DFT results

[r2SCAN meta-GGA] MgO₂Sr in P3₁21: net magnetic moment = 0.0 μB/atom